First-principles data

Compound & Space group & System & Functional & Result \\
\hline
C49 zirconium disilicide & - & isolated Cr solute atom & r2SCAN & solution energy of Cr 0.95 eV; enthalpy of solution of Cr at saturation 1.75 eV; Cr impurity relaxation volume Ω_rel -5.9 Å3 \\
orthorhombic WTa3 & #71 & isolated Cr solute atom & r2SCAN & solution energy of Cr 0.47 eV; enthalpy of solution of Cr at saturation 0.47 eV; Cr impurity relaxation volume Ω_rel -3.8 Å3; solute–vacancy binding energy of chromium 0.16 eV \\
Ir2Si & Pnma & dilute Cr solute & r2SCAN & solution energy of Cr -0.37 eV; enthalpy of solution of Cr at saturation 0.75 eV; Cr impurity relaxation volume Ω_rel 0.7 Å3 \\
monoclinic Ti4ZrN & #15 & isolated Cr solute atom & r2SCAN & solution energy of Cr 0.49 eV; enthalpy of solution of Cr at saturation 0.49 eV; Cr impurity relaxation volume Ω_rel -6.3 Å3 \\